r2SCAN predicts that Pb(Bi) in YZrBi (I4/mmm) (1/10 substitution) has a substitution energy E_sub of 0.47 eV.

PET-OMAD-S (machine-learned potential) predicts that Ir(Al)[0] in Ta2IrAl3 (P6_3/mmc) (36 atoms per supercell, pure elements as reference) has a formation enthalpy of -0.21 eV.

HSE06 predicts that a Sr2Sc2Bi2S(100) slab (I4/mmm) (slab thickness = 12.2 Å) has a computed bandgap energy of 0.00 eV.

HSE06 predicts that He(i)[0] in Sr4OCl6 (P6_3mc) (44 atoms per supercell) has a computed largest gap near EF of 6.171 eV and a computed energy gap between occupied and unoccupied states of 6.171 eV.

r2SCAN gives Au6Ag15Zn10Ni2 (P1) (distant pair) a density of states within about 0.4 eV of the Fermi energy of 0.328 states/eV per atom.

r2SCAN+rVV10 gives a CaNi2O5(100) slab (Pmmn) (slab thickness = 7.2 Å) an IP of 5.20 eV.

rev-vdW-DF2 predicts that Te(S) (site 2 of 4) in Mg2Cd3S4Se (Imm2) (1/20 substitution) has a computed largest gap near EF of 1.473 eV and a computed energy gap between occupied and unoccupied states of 1.473 eV.

r2SCAN predicts that Ge(As) in CaRu2As2 (I4/mmm) (1/10 substitution) has a cell length a of 4.191 Å, a lattice constant c of 10.32 Å, a ⟨d⟩ from the doped site to its 5 NNs of 2.486 Å and a volumetric strain based on volume per atom of -0.148 %.

PBEsol gives Ge(Sn) in perovskite CdSnO3 (1/8 substitution) a substitution energy E_sub of 0.37 eV.

r2SCAN predicts that a thin film exposing the (110) face of Ag3Al7 (thickness ≈ 12 Å, indexed as {551} in the underlying cubic cell) has an E_vac − EF of 4.11 eV.

WC gives the (110) surface of Zr2PdGa (P4/mmm) (10.7 Å film) a computed bandgap energy of 0.00 eV.

HSEsol gives a CoPdGe2Si2(11-20) slab (R3m) (slab thickness = 7.9 Å) a density of states within about 0.2 eV of the Fermi energy of 0.289 states/eV per atom.

PBEsol predicts that Cd25Fe2S27 (I4mm) (mid pair) (remark: doubtful: the moment doesn't fit the electron count, so bands are partly filled on this k-mesh) has a total magnetization of the cell of 8.75 μB and a largest atomic spin magnetic moment of 3.440 μB.

r2SCAN+D3(BJ) predicts that a nanosheet of HfTaS2Se2 (C2/m) (4 ML) (remark: doubtful) has an E_vac − EF of 5.07 eV.

PET-OMat-S (machine-learned potential) predicts that Va(W)[0] in WMoSn (I4/mmm) (30 atoms per supercell, pure elements as reference) has a formation enthalpy of 3.36 eV.

r2SCAN gives Rb4KH5 (R-3m) a computed bandgap energy of 3.39 eV.